BH3 on fluorinated m-HfO2(-111), surface F density 18.3 × 10¹⁴ cm⁻², adsorbed as the whole molecule, 0.76 per square nanometre; ωB97M-V//r2SCAN+rVV10 (remark: not checked against measurements; the surface is metastable, as it has a lower form); E(adsorbate/surface) − E(surface) − ½E(B2H6): 0.20 eV
Si(100)-(2×1) with one Cl on each dimer atom, with adsorbed AlMe3, adsorbed as the whole molecule, 0.85 per square nanometre; HSE06-D3//r2SCAN+rVV10 (remark: not checked against measurements; at best metastable, as a reacted form is lower in r2SCAN+rVV10); energy of adsorption from one-half of an isolated hexamethyldialuminum molecule: 0.09 eV
clean GaN(0001) with a 2×2 Ga-adatom reconstruction, reaction AlCH3(g) → AlCH3* (adsorption of a growth species), surface cell area 1.05 nm²; rev-vdW-DF2//r2SCAN+rVV10 (remark: not checked against measurements); energy of adsorption (negative when energetically favourable): -2.73 eV
AlMe3 adsorbed on a free monolayer of h-BN, coverage 0.74 per nm², intact; rev-vdW-DF2//r2SCAN+rVV10 (remark: not checked against measurements); energy of adsorption from one-half of an isolated hexamethyldialuminum molecule: -0.08 eV